Simulation summary

Crystal & Symmetry & Case & Functional & Remark & Result \\
\hline
orthorhombic VOBr2 & Immm & sheet, thickness of 3 layers & HSE06+D3(BJ) & doubtful: this k-mesh is coarse for a metal & electron affinity 6.1 eV \\
orthorhombic Fr3RbAg4 & Pmmm & - & HSE06 & - & volume 48 Å³ per atom \\
monoclinic LaAgGeTe3 & P21/m & - & r²SCAN & - & lattice constant a 8.844 Å; lattice constant b 4.330 Å; lattice constant c 9.685 Å \\
orthorhombic RhSn4(110) surface & Ccce & 8.3 Å thick & HSE06 & doubtful: it includes the strain energy of another functional's geometry & surface energy 0.7 J/m² \\
rhombohedral CoCu(10-11) surface & R-3m & 6.4 Å thick & PBEsol & - & calculated band gap 0.0 eV \\
LiBa4Bi3O12 & Im-3m & - & HSE06 & - & electron effective mass 0.34 electron masses \\
tetragonal RhAg8(001) surface & I4/mmm & 8.1 Å thick & PBEsol & doubtful & density of states within about 0.2 eV of the Fermi level 0.331 states/eV per atom \\
rhombohedral MgMn2F6 & R-3 & - & r²SCAN & - & lattice constant a 5.566 Å; lattice constant c 15.03 Å; density 3.067 g/cm³; mean distance to the nearest neighbour 1.997 Å; shortest distance between two atoms 1.985 Å \\